Calculated properties

InScY2N4 (space group R3m) / vdW-DF-C09 / hole mass (harmonic mean over directions) 0.424 m_e
Nb2HfCN2 (space group P3m1), (0001)-plane biaxial strain: +3% / BLYP / volume 12.3 Å³/atom
PbSrHf2O6 (space group P4mm) / DFT (PBE) (remark: doubtful) / lattice constant c 8.371 Å
W3NbS3Se5 (space group Cm) / r2SCAN+rVV10 (remark: doubtful) / density of states within about 0.4 eV of the Fermi level 0.254 states/eV per atom